Computed values

Crystal  Symmetry  Method  Remark  Formation energy [eV/atom]
TiZrHf2S4Se4  No. 12  MS1  doubtful: it includes the strain energy of another functional's geometry  -1.44
Ti2Si3  No. 194  HSE06  -  -0.41
LiCsH2  No. 160  RPA@r²SCAN  -  -0.11
Sc2IrZn  Fm-3m  LAK  -  -0.82